Calculated properties

## trigonal Eu3O2S (space group #164)
MACE-MPA-0 (machine-learned potential) results
Voigt–Reuss–Hill shear modulus: 48.69 GPa
Young's modulus (Voigt–Reuss–Hill average): 120.3 GPa
elastic stiffness coefficient c11: 136.9 GPa
elastic stiffness coefficient c12: 49.50 GPa
elastic stiffness coefficient c13: 42.69 GPa
elastic stiffness coefficient c33: 138.9 GPa